Simulation summary

Ca₅Au₆Zn (space group No. 71) / r²SCAN / total DOS at the Fermi energy calculated with SOC 0.51 per eV per atom
Sc4Pd2PtAu (space group R-3m) / r²SCAN / total DOS at the Fermi energy calculated with SOC 0.53 per eV per atom
MgAuZn4 (space group Cmcm) / r²SCAN / total DOS at the Fermi energy calculated with SOC 0.29 per eV per atom
Ba2CaPt2 (space group Immm) / r²SCAN / total DOS at the Fermi energy calculated with SOC 0.48 per eV per atom
Ca₃Bi₄ (space group No. 63) / r²SCAN+rVV10 / total DOS at the Fermi energy calculated with SOC 0.42 per eV per atom
Pt3Al (space group P4/mbm) / r²SCAN / total DOS at the Fermi energy calculated with SOC 0.53 per eV per atom / cohesive energy per atom with spin-orbit coupling (SOC) 5.46 eV per atom
MnTaTe₄ (space group No. 10) / r²SCAN+rVV10 / total DOS at the Fermi energy calculated with SOC 0.38 per eV per atom
MgHfZr₂N (space group No. 123) / r²SCAN / total DOS at the Fermi energy calculated with SOC 0.55 per eV per atom / cohesive energy per atom with spin-orbit coupling (SOC) 5.51 eV per atom
V₆GaSb (space group No. 38) / r²SCAN / total DOS at the Fermi energy calculated with SOC 0.53 per eV per atom
TlHfH₂Cl₈ (space group No. 12) / r²SCAN+rVV10 / total DOS at the Fermi energy calculated with SOC 0.13 per eV per atom
Y₆Ga₂Bi (space group No. 71) / r²SCAN / total DOS at the Fermi energy calculated with SOC 0.60 per eV per atom
Sc₅MnIr₆ (space group No. 71) / r²SCAN / total DOS at the Fermi energy calculated with SOC 0.24 per eV per atom / cohesive energy per atom with spin-orbit coupling (SOC) 6.11 eV per atom